dangling bond on an N atom bonded to two Ga atoms and one Al atom close to the Al0.25Ga0.75N(0001)/Al2O3 interface, 1.1 Å into the Al0.25Ga0.75N from interface 2, the N face, (000-1), of Al0.25Ga0.75N against Al2O3, total charge 0, reaction: N-H → bare N + H on a nearby anion
functional: RPBE
remark: one path at one site in one model; the end is hardly a minimum; no saddle lies above both ends; not checked against measurements
reverse barrier: 0.00 eV

dangling bond of N3≡Ga• type near the SiO2 interface with both polar faces of Al0.25Ga0.75N, 0.6 Å into the Al0.25Ga0.75N from interface 1, the metal face, (0001), of Al0.25Ga0.75N against SiO2, total charge 0, reaction: among the atoms of Ga• + H2O, a step that breaks Ga-O and O-H and forms Al-O, Ga-H, Ga-O and Ga-O
functional: HISS
remark: one path at one site in one model; a more direct path may be much lower; an end point may not be fully relaxed; may include a change elsewhere in the stack; the end is hardly a minimum; the climb out of an intermediate well exceeds this barrier; more than one step, with one saddle converged; the products have a lower arrangement; no saddle lies above both ends; not checked against measurements
reverse barrier: 0.00 eV